First-principles data

| Formula | Space group | Theory | Result |
|---|---|---|---|
| Y2InC | P6_3/mmc, hexagonal | r2SCAN meta-GGA | Y-4d N(EF) per eV per Y atom 0.49; In-5s N(EF) per eV per In atom 0.060; In-5p N(EF) per eV per In atom 1.12; C-2p N(EF) per eV per C atom 0.12 |
| Ba2HOBr | Cmme, orthorhombic | r2SCAN+rVV10 shifted to the HSE06 gap | direct absorption onset at α = 1 μm⁻¹ 4.95 eV; calculated absorption threshold measured from the band-gap energy 0.50 eV; direct absorption onset at α = 10 μm⁻¹ 5.22 eV; direct absorption coefficient at 589 nm 0.00 per μm; theoretical maximum power conversion efficiency of a 0.5 μm thick solar cell from direct absorption 0.0 % |
| Li(O2)4 | R-3m, rhombohedral | r2SCAN meta-GGA | σ_abs/V for a small spherical nanoparticle in water at λ = 400–700 nm 7.5 μm²/μm³; σ_abs/V for a small spherical nanoparticle in water at λ = 700–1350 nm 18 μm²/μm³ |
| Y2Rh6BC | Fm-3m, cubic | r2SCAN meta-GGA | mean net atomic charge of Y from Bader analysis 1.76 e; mean net atomic charge of Rh from Bader analysis -0.44 e; mean net atomic charge of B from Bader analysis -0.15 e; mean net atomic charge of C from Bader analysis -0.75 e |
| SrY(BO3)2 | R-3, rhombohedral | r2SCAN meta-GGA | wavelength of the dip in R(λ) 540 nm; reflectance R(λ_dip) 2 % |
| Ta3VMoSe10 | R3m | r2SCAN+rVV10 | E_f -0.87 eV per atom |
| ScMg3Pd6 | P21/m | r2SCAN meta-GGA | electric field gradient (EFG) Vzz at scandium nuclei -0.92 ×10²¹ V/m²; quadrupole asymmetry parameter for scandium 0.71; Sc NQCC (absolute value) 4.87 MHz; Sc NQR frequency ν_NQR (highest line) 0.987 MHz |
| Na2NiSi4O10 | P-1, triclinic | HSE06 hybrid DFT | largest sphere-integrated Ni moment magnitude 1.72 μB |
| Ga5Sn | Immm, orthorhombic | r2SCAN meta-GGA | Ga 4s electron count per atom (filled states) 1.2; Ga 4s-band center vs. EF (occupied states) -5.69 eV; Ga 4p electron count per atom (filled states) 1.9; Ga 4p-band center vs. EF (occupied states) -3.93 eV; Sn 5s electron count per atom (filled states) 1.4; Sn 5s-band center vs. EF (occupied states) -6.61 eV |
| Sc4C2SbS | P-6m2, hexagonal | r2SCAN meta-GGA | colour parameter L* 71; redness (a*) -3; colour coordinate b* 0.00; C* value in CIELAB color space 3 |
| RbC10 | Im-3 | r2SCAN with spin–orbit coupling | spin-orbit split-off energy 0.00 eV; valence-band spin splitting 0.00 meV; coefficient α of the SOC-induced valence-band spin splitting 0.00 eV Å; spin splitting of the conduction band 0.00 meV; conduction-band spin-splitting constant α 0.00 eV Å |
| AgZn | Cmmm, orthorhombic | r2SCAN meta-GGA | intraband plasma frequency 9.07 eV; r.m.s. Fermi speed 14.3 ×10⁵ m/s; λ × ρ0 8.73 ×10⁻¹⁶ Ω m²; minimum plasma energy ħω_p 8.92 eV; largest principal plasma frequency 9.22 eV; ρ0λ along the best axis 8.56 ×10⁻¹⁶ Ω m² |
| Cu2Ag3Zn7 | P2/m, monoclinic | r2SCAN meta-GGA | worst-axis resistivity scaling figure of merit ρ0 × λ 15.4 ×10⁻¹⁶ Ω m² |
| ScWMn4 | F-43m, cubic | r2SCAN meta-GGA | Im ε_inter at ħω = 0.5 eV 63; Im ε_inter at ħω = 0.75 eV 45; Im ε_inter at ħω = 1 eV 40; Im ε_inter at ħω = 1.25 eV 33; Im ε_inter at ħω = 1.5 eV 31; Im ε_inter at ħω = 2 eV 26 |
| ZrTiGa | P4/nmm, tetragonal | r2SCAN meta-GGA | colour parameter L* 75; redness (a*) 1; colour coordinate b* 1; C* value in CIELAB color space 2 |
| Li2SrCaCl6 | R3, rhombohedral | HSE06 hybrid DFT | calculated min. direct gap 6.99 eV; calculated band gap including spin-orbit coupling 6.97 eV |
| SrBiF5 | C2/c, monoclinic | r2SCAN shifted to the HSE06 gap | n at 589 nm along the indicatrix axis 35° from the crystallographic c axis 1.70; real part of the refractive index for E ∥ b at 589 nm 1.72; real part of the refractive index at 589 nm with the electric field 38° off the a axis 1.72 |
| Ti2RhPd5 | Pbam, orthorhombic | r2SCAN meta-GGA | wavelength of the dip in R(λ) 470 nm; reflectance R(λ_dip) 60 % |
| Li3OsH7 | Cm | r2SCAN meta-GGA | distance to the convex hull 40 meV per atom; cohesive energy of the solid 3.01 eV per atom; volumetric mass density 4.20 g cm⁻³; ΔEf with SOC -0.356 eV per atom |
| Ra6PuO8 | Fm-3m, cubic | r2SCAN+U | magnitude of the Pu spin magnetic moment with spin-orbit coupling 3.42 μB; total spin magnetization with SOC 3.84 μB per formula unit |
| HgInSeCl | P3m1, trigonal | r2SCAN+rVV10 | centroid of the occupied Se 4p PDOS (E_VBM = 0) -3.15 eV; Cl 3p electron count per atom (filled states) 5.4; centroid of the occupied Cl 3p PDOS (E_VBM = 0) -2.74 eV |
| YZr2In | Cmcm, orthorhombic | r2SCAN meta-GGA | σ_abs/V for a small spherical nanoparticle in water at λ = 400–700 nm 19 μm²/μm³; σ_abs/V for a small spherical nanoparticle in water at λ = 700–1350 nm 5.5 μm²/μm³ |
| Sr2MgGa | P4/mmm, tetragonal | r2SCAN meta-GGA | shortest Sr–Ga bond length 3.36 angstrom; shortest Sr–Mg bond length 3.64 angstrom |
| C10H6CuN4O4 | P2_1/c, monoclinic | r2SCAN+rVV10 | conduction-band density-of-states effective mass 16 mₑ; effective density of states in the conduction band at 300 K 1.6e+21 cm⁻³; spacing of the two lowest conduction bands in the spin channel of the CBM 0.00 eV; energy separation to the opposite-spin conduction band minimum 0.34 eV; effective hole mass 15 mₑ; DOS effective mass m*_DOS (holes) 6.8 mₑ |